Simulation summary

## HfZrO4 [Pc], Sr on Hf's site next to interstitial H, polar orthorhombic phase, Hf and Zr in alternate (001) planes, charge -1, C1 symmetry, local vibrational mode: the highest of 2, mainly a stretch of O-H
r2SCAN results
harm. freq.: 3613 cm-1
ω_harm (defect H → D): 2626 cm-1
¹⁸O-labelled mode wavenumber in the harmonic approximation (label replacing one ¹⁶O at 0.97 Å from the H of the defect): 3602 cm-1